DFT results

[PBEsol] HgZnTe₂ (#156), on the lattice of CdHgTe2: c44 = 14.86 GPa, isotropic Poisson ratio (VRH) = 0.244, longitudinal wave velocity of the polycrystalline aggregate = 2.793 km/s, transverse elastic wave velocity in the polycrystal = 1.624 km/s, Θ_D (elastic) = 164.9 K
[PBE+D3(BJ)] Sb₂Te₃ (#166): c44 = 38.13 GPa
[PET-MAD-S 1.6 (machine-learned potential)] SnSi4C5 (I-4m2): c44 = 188.2 GPa, isotropic Poisson ratio (VRH) = 0.191, theoretical Vickers hardness (H_v, empirical model) = 22.83 GPa, longitudinal wave velocity of the polycrystalline aggregate = 9.651 km/s, transverse elastic wave velocity in the polycrystal = 5.968 km/s, Θ_D (elastic) = 871.0 K
[MACE-MPA-0 (machine-learned potential)] Al₂RuLa₃O₉ (#123): c44 = 65.29 GPa, isotropic Poisson ratio (VRH) = 0.319, longitudinal wave velocity of the polycrystalline aggregate = 6.805 km/s, transverse elastic wave velocity in the polycrystal = 3.507 km/s, Θ_D (elastic) = 516.3 K
[PET-OMat-S (machine-learned potential)] Mo₂Nb₃WC₃ (#156): c44 = 90.42 GPa, isotropic Poisson ratio (VRH) = 0.292, longitudinal wave velocity of the polycrystalline aggregate = 6.438 km/s, transverse elastic wave velocity in the polycrystal = 3.487 km/s, Θ_D (elastic) = 487.7 K
[SevenNet-l3i5 (machine-learned potential)] Al₄NbTa₃ (#139): c44 = 48.60 GPa, isotropic Poisson ratio (VRH) = 0.414
[PET-OMat-S (machine-learned potential)] Cd₂BeS₂Se (#156): c44 = 19.48 GPa, isotropic Poisson ratio (VRH) = 0.329, longitudinal wave velocity of the polycrystalline aggregate = 4.365 km/s, transverse elastic wave velocity in the polycrystal = 2.202 km/s, Θ_D (elastic) = 257.9 K
[PET-OMat-S (machine-learned potential)] Mg₃Cs₂N₂S (#191): c44 = 3.32 GPa
[r²SCAN] Mo: c44 = 102.7 GPa, isotropic Poisson ratio (VRH) = 0.302, longitudinal wave velocity of the polycrystalline aggregate = 6.550 km/s, transverse elastic wave velocity in the polycrystal = 3.487 km/s, Θ_D (elastic) = 463.7 K; vs experiment: C44 109.2 GPa (bcc, 298 K), Poisson's ratio 0.3, longitudinal speed of sound 6250 m/s (298 K), transverse speed of sound 3350 m/s (bcc), Debye temperature 450 K (calorimetric, low-temperature limit)
[optB88-vdW] cubic VC: c44 = 187.9 GPa, isotropic Poisson ratio (VRH) = 0.218, longitudinal wave velocity of the polycrystalline aggregate = 10.07 km/s, transverse elastic wave velocity in the polycrystal = 6.042 km/s, Θ_D (elastic) = 954.9 K; vs experiment: Poisson's ratio 0.22 (298 K)
[SevenNet-l3i5 (machine-learned potential)] Al₂PBi (#166): c44 = 24.07 GPa, isotropic Poisson ratio (VRH) = 0.336, longitudinal wave velocity of the polycrystalline aggregate = 4.183 km/s, transverse elastic wave velocity in the polycrystal = 2.081 km/s, Θ_D (elastic) = 250.4 K
[PET-OMAD-S (machine-learned potential)] TiSiC₂ (#186): c44 = 49.78 GPa, isotropic Poisson ratio (VRH) = 0.309, longitudinal wave velocity of the polycrystalline aggregate = 8.926 km/s, transverse elastic wave velocity in the polycrystal = 4.692 km/s, Θ_D (elastic) = 689.4 K